GGA-PBEsol run on melilite-type Ba2MgGe2O7 finished: formation energy = -2.49 eV/atom
HSE run on YAgW2O8 in C2/m, neutral W vacancy (4-fold site), 24-atom cell finished: computed widest gap near the Fermi level = 2.116 eV, computed gap between filled and empty levels = 2.116 eV, net spin moment of the cell = 2 μB, largest spin moment on one atom = 1.269 μB